Computed values

DFT-r2SCAN predicts that a Zn atom (bonded to 4 O; 2.52 Å from the defect) at interstitial H (charge -1; as a hydroxyl; nearest metals Zn at 2.3 Å, Zn at 2.5 Å, In at 2.6 Å, In at 2.6 Å and In at 2.8 Å) in amorphous oxide of In and Zn in the atomic ratio 1:2 (remark: not checked against measurements; a learned potential made the glass; it may ionize in a larger cell; metals trap two of the electrons, and in HSE06 such forms are almost never as stable as charge +1; includes a lasting rearrangement of the glass; without the cell's charged background, about 0.2 eV higher per unit of positive charge; with the core hole its sign may differ) has an initial-state Zn 1s core-level binding energy shift relative to the Zn average in the defect-free film of -0.05 eV and a defect-induced initial-state shift in the Zn 1s binding energy of the same atom of 0.30 eV.
DFT-r2SCAN predicts that a Zn atom (bonded to 4 O; to 5 O without the defect; 2.65 Å from the defect) at interstitial H (charge -1; as a hydroxyl; nearest metals Zn at 2.4 Å, Zn at 2.6 Å, Zn at 2.6 Å, Zn at 2.6 Å and Zn at 2.7 Å) in amorphous oxide of Ga and Zn in the atomic ratio 1:2 (remark: not checked against measurements; a learned potential made the glass; metals trap two of the electrons, and in HSE06 such forms are almost never as stable as charge +1; includes a lasting rearrangement of the glass; without the cell's charged background, about 0.2 eV higher per unit of positive charge; with the core hole its sign may differ) has an initial-state Zn 1s core-level binding energy shift relative to the Zn average in the defect-free film of -0.30 eV and a defect-induced initial-state shift in the Zn 1s binding energy of the same atom of 0.28 eV.
DFT-r2SCAN predicts that a Zn atom (with a share of the trapped electrons; neighbours O at 1.94, 2.01 and 2.16 Å; nearest metal Ga at 2.53 Å; 1.73 Å from the defect) at an O vacancy with one H 2.5 Å away (charge -1; as H on metal; the missing O was bonded to 1 Ga and 2 Zn; the metals nearest to the vacant site are Ga at 1.6 Å, Zn at 1.7 Å, Zn at 2.2 Å, Ga at 2.9 Å and Ga at 3.3 Å) in amorphous oxide of Ga and Zn in the atomic ratio 1:1 (remark: not checked against measurements; a learned potential made the glass; metals trap two of the electrons; without the cell's charged background, about 0.2 eV higher per unit of positive charge; with the core hole its sign may differ) has an initial-state Zn 1s core-level binding energy shift relative to the Zn average in the defect-free film of 0.60 eV and a defect-induced initial-state shift in the Zn 1s binding energy of the same atom of 0.57 eV.
DFT-r2SCAN predicts that a Zn atom (bonded to 4 O; 2.87 Å from the defect) at interstitial H (charge +1; as a hydroxyl; nearest metals Ga at 2.4 Å, In at 2.6 Å, Ga at 2.7 Å, Zn at 2.9 Å and Ga at 3.2 Å) in non-crystalline In–Ga–Zn oxide with [In]:[Ga]:[Zn] = 1:3:2 (remark: not checked against measurements; a learned potential made the glass; without the cell's charged background, about 0.2 eV higher per unit of positive charge; with the core hole its sign may differ) has an initial-state Zn 1s core-level binding energy shift relative to the Zn average in the defect-free film of -0.15 eV and a defect-induced initial-state shift in the Zn 1s binding energy of the same atom of 0.10 eV.
DFT-r2SCAN gives a Zn atom (neighbours O at 2.03, 2.10, 2.11 and 2.13 Å; H at 1.61 Å; nearest metal Zn at 3.09 Å; 1.61 Å from the defect) at an O vacancy holding one H (charge -1; as H on metal; the missing O was bonded to 2 Ga and 1 Zn; nearest metals Ga at 1.4 Å, Ga at 2.1 Å, Zn at 2.6 Å, Ga at 2.9 Å and Ga at 3.1 Å) in non-crystalline In–Ga–Zn oxide with [In]:[Ga]:[Zn] = 1:2:1 (remark: not checked against measurements; a learned potential made the glass; it may ionize in a larger cell; metals trap two of the electrons, and in HSE06 such forms are almost never as stable as charge +1; without the cell's charged background, about 0.2 eV higher per unit of positive charge; with the core hole its sign may differ) an initial-state Zn 1s core-level binding energy shift relative to the Zn average in the defect-free film of -0.20 eV and a defect-induced initial-state shift in the Zn 1s binding energy of the same atom of -0.22 eV.
DFT-r2SCAN predicts that a Zn atom (bonded to 4 O and 1 H; to 4 O without the defect; 2.11 Å from the defect) at interstitial H (charge -1; as H on metal; nearest metals Zn at 1.7 Å, Zn at 1.7 Å, Zn at 2.1 Å, Zn at 2.6 Å and In at 3.1 Å) in amorphous oxide of In and Zn in the atomic ratio 1:5 (remark: not checked against measurements; a learned potential made the glass; usually not the lowest form at this charge; without the cell's charged background, about 0.2 eV higher per unit of positive charge; with the core hole its sign may differ) has an initial-state Zn 1s core-level binding energy shift relative to the Zn average in the defect-free film of -0.25 eV and a defect-induced initial-state shift in the Zn 1s binding energy of the same atom of -0.08 eV.
DFT-r2SCAN gives a Zn atom (bonded to 3 O; to 4 O without the defect; 1.80 Å from the defect) at an O vacancy (charge 0; the missing O was bonded to 4 Zn; nearest metals Zn at 1.6 Å, Zn at 1.7 Å, Zn at 1.8 Å, Zn at 1.8 Å and Ga at 3.5 Å) in non-crystalline In–Ga–Zn oxide with [In]:[Ga]:[Zn] = 1:1:4 (remark: not checked against measurements; a learned potential made the glass; with the core hole its sign may differ) an initial-state Zn 1s core-level binding energy shift relative to the Zn average in the defect-free film of 0.85 eV and a defect-induced initial-state shift in the Zn 1s binding energy of the same atom of 1.01 eV.
DFT-r2SCAN predicts that a Zn atom (bonded to 4 O; 3.94 Å from the defect) at an O vacancy holding one H (charge +1; as H on metal; the missing O was bonded to 2 In and 1 Zn; nearest metals Zn at 1.8 Å, In at 2.1 Å, In at 2.6 Å, In at 3.7 Å and Zn at 3.8 Å) in amorphous oxide of In and Zn in the atomic ratio 2:1 (remark: not checked against measurements; a learned potential made the glass; includes a lasting rearrangement of the glass; without the cell's charged background, about 0.2 eV higher per unit of positive charge; with the core hole its sign may differ) has an initial-state Zn 1s core-level binding energy shift relative to the Zn average in the defect-free film of 0.11 eV and a defect-induced initial-state shift in the Zn 1s binding energy of the same atom of 0.02 eV.
DFT-r2SCAN predicts that a Zn atom (bonded to 4 O; 3.53 Å from the defect) at an O vacancy (charge 0; the missing O was bonded to 1 Ga and 3 Zn; nearest metals Ga at 1.5 Å, Zn at 1.6 Å, Zn at 2.7 Å, Zn at 2.8 Å and Zn at 3.1 Å) in amorphous oxide of Ga and Zn in the atomic ratio 1:5 (remark: not checked against measurements; a learned potential made the glass; with the core hole its sign may differ) has an initial-state Zn 1s core-level binding energy shift relative to the Zn average in the defect-free film of 0.06 eV and a defect-induced initial-state shift in the Zn 1s binding energy of the same atom of -0.21 eV.
DFT-r2SCAN predicts that a Zn atom (bonded to 4 O; 1.72 Å from the defect) at an O vacancy (charge +2; the missing O was bonded to 1 Ga and 3 Zn; nearest metals Zn at 1.7 Å, Ga at 2.3 Å, Ga at 2.6 Å, Zn at 2.8 Å and Zn at 2.8 Å) in non-crystalline In–Ga–Zn oxide with [In]:[Ga]:[Zn] = 1:3:6 (remark: not checked against measurements; a learned potential made the glass; includes a lasting rearrangement of the glass; without the cell's charged background, about 0.2 eV higher per unit of positive charge; with the core hole its sign may differ) has an initial-state Zn 1s core-level binding energy shift relative to the Zn average in the defect-free film of 0.52 eV and a defect-induced initial-state shift in the Zn 1s binding energy of the same atom of 0.17 eV.
DFT-r2SCAN gives a Zn atom (neighbours O at 2.00, 2.02, 2.04 and 2.17 Å; H at 1.67 Å; nearest metal Ga at 2.89 Å; 1.67 Å from the defect) at interstitial H (charge -1; as H on metal; nearest metals Zn at 1.7 Å, In at 1.8 Å, Ga at 2.8 Å, Ga at 2.9 Å and Ga at 3.4 Å) in amorphous In-Ga-Zn oxide (In:Ga:Zn = 1:4:1) (remark: not checked against measurements; a learned potential made the glass; usually not the lowest form at this charge; without the cell's charged background, about 0.2 eV higher per unit of positive charge; with the core hole its sign may differ) an initial-state Zn 1s core-level binding energy shift relative to the Zn average in the defect-free film of -0.01 eV and a defect-induced initial-state shift in the Zn 1s binding energy of the same atom of -0.13 eV.
DFT-r2SCAN gives a Zn atom (bonded to 4 O; 2.87 Å from the defect) at an O vacancy holding one H (charge -1; as H on metal; the missing O was bonded to 2 In and 2 Zn; nearest metals Zn at 1.5 Å, In at 1.7 Å, Zn at 2.1 Å, In at 2.5 Å and In at 3.5 Å) in amorphous In-Ga-Zn oxide (In:Ga:Zn = 2:1:3) (remark: not checked against measurements; a learned potential made the glass; it may ionize in a larger cell; metals trap two of the electrons, and in HSE06 such forms are almost never as stable as charge +1; without the cell's charged background, about 0.2 eV higher per unit of positive charge; with the core hole its sign may differ) an initial-state Zn 1s core-level binding energy shift relative to the Zn average in the defect-free film of -0.17 eV and a defect-induced initial-state shift in the Zn 1s binding energy of the same atom of 0.01 eV.
DFT-r2SCAN predicts that a Zn atom (bonded to 4 O; 3.54 Å from the defect) at an O vacancy holding one H (charge +1; as H on metal; the missing O was bonded to 2 In and 2 Zn; nearest metals Zn at 1.9 Å, Zn at 2.0 Å, In at 2.2 Å, In at 2.4 Å and Ga at 3.3 Å) in non-crystalline In–Ga–Zn oxide with [In]:[Ga]:[Zn] = 5:1:3 (remark: not checked against measurements; a learned potential made the glass; without the cell's charged background, about 0.2 eV higher per unit of positive charge; with the core hole its sign may differ) has an initial-state Zn 1s core-level binding energy shift relative to the Zn average in the defect-free film of -0.34 eV and a defect-induced initial-state shift in the Zn 1s binding energy of the same atom of -0.06 eV.
DFT-r2SCAN predicts that a Zn atom (bonded to 3 O and 1 H; to 4 O without the defect; 1.94 Å from the defect) at an O vacancy holding two H (charge +2; as one H on metal and a hydroxyl; the missing O was bonded to 1 In and 3 Zn; nearest metals In at 1.9 Å, Zn at 2.2 Å, Zn at 2.2 Å, Zn at 2.3 Å and In at 3.3 Å) in amorphous In-Zn oxide (In:Zn = 1:3) (remark: not checked against measurements; a learned potential made the glass; without the cell's charged background, about 0.2 eV higher per unit of positive charge; with the core hole its sign may differ) has an initial-state Zn 1s core-level binding energy shift relative to the Zn average in the defect-free film of 0.64 eV and a defect-induced initial-state shift in the Zn 1s binding energy of the same atom of 0.80 eV.
DFT-r2SCAN gives a Zn atom (bonded to 4 O; 3.59 Å from the defect) at an O vacancy with one H 3.7 Å away (charge -1; as H on metal; the missing O was bonded to 2 In and 2 Zn; the metals nearest to the vacant site are Zn at 1.8 Å, In at 2.0 Å, Zn at 2.3 Å, In at 2.7 Å and In at 3.4 Å) in non-crystalline In–Ga–Zn oxide with [In]:[Ga]:[Zn] = 5:1:6 (remark: not checked against measurements; a learned potential made the glass; it may ionize in a larger cell; metals trap two of the electrons, and in HSE06 such forms are almost never as stable as charge +1; without the cell's charged background, about 0.2 eV higher per unit of positive charge; with the core hole its sign may differ) an initial-state Zn 1s core-level binding energy shift relative to the Zn average in the defect-free film of -0.15 eV and a defect-induced initial-state shift in the Zn 1s binding energy of the same atom of -0.01 eV.
DFT-r2SCAN predicts that a Zn atom (bonded to 4 O and 1 H; to 5 O without the defect; 1.67 Å from the defect) at an O vacancy holding one H (charge -1; as H on metal; the missing O was bonded to 1 Ga and 3 Zn; nearest metals Zn at 1.7 Å, Ga at 2.1 Å, Zn at 2.5 Å, Zn at 2.8 Å and In at 2.8 Å) in non-crystalline In–Ga–Zn oxide with [In]:[Ga]:[Zn] = 2:1:2 (remark: not checked against measurements; a learned potential made the glass; it may ionize in a larger cell; metals trap two of the electrons, and in HSE06 such forms are almost never as stable as charge +1; without the cell's charged background, about 0.2 eV higher per unit of positive charge; with the core hole its sign may differ) has an initial-state Zn 1s core-level binding energy shift relative to the Zn average in the defect-free film of 0.47 eV and a defect-induced initial-state shift in the Zn 1s binding energy of the same atom of 0.70 eV.
DFT-r2SCAN predicts that a Zn atom (bonded to 4 O; 3.00 Å from the defect) at interstitial H (charge -1; as H on metal; nearest metals Ga at 1.6 Å, In at 2.0 Å, Zn at 3.0 Å, Ga at 3.1 Å and In at 3.5 Å) in non-crystalline In–Ga–Zn oxide with [In]:[Ga]:[Zn] = 2:3:1 (remark: not checked against measurements; a learned potential made the glass; usually not the lowest form at this charge; includes a lasting rearrangement of the glass; without the cell's charged background, about 0.2 eV higher per unit of positive charge; with the core hole its sign may differ) has an initial-state Zn 1s core-level binding energy shift relative to the Zn average in the defect-free film of -0.21 eV and a defect-induced initial-state shift in the Zn 1s binding energy of the same atom of -0.07 eV.
DFT-r2SCAN predicts that a Zn atom (neighbours O at 1.83, 1.90 and 1.92 Å; nearest metal Zn at 2.84 Å; 2.75 Å from the defect) at an O vacancy (charge +2; the missing O was bonded to 2 In and 2 Zn; nearest metals Zn at 1.8 Å, In at 2.3 Å, In at 2.3 Å, Zn at 2.8 Å and Ga at 3.3 Å) in non-crystalline In–Ga–Zn oxide with [In]:[Ga]:[Zn] = 1:1:2 (remark: not checked against measurements; a learned potential made the glass; without the cell's charged background, about 0.2 eV higher per unit of positive charge; with the core hole its sign may differ) has an initial-state Zn 1s core-level binding energy shift relative to the Zn average in the defect-free film of 1.07 eV and a defect-induced initial-state shift in the Zn 1s binding energy of the same atom of 1.67 eV.